Simulation summary

At the r2SCAN+U level, tetragonal Co3Fe9O16 (space group No. 115) shows a cell volume per atom of 11 A^3/atom. At the HSE06 level, orthorhombic KCuO2 (space group No. 63) shows a net spin moment of 0.0 μ_B/atom.